| Compound | Symmetry | Functional | K [GPa] |
|---|---|---|---|
| tetragonal Sr$_3$AlSbO$_7$ | I4mm | r2SCAN | 114 |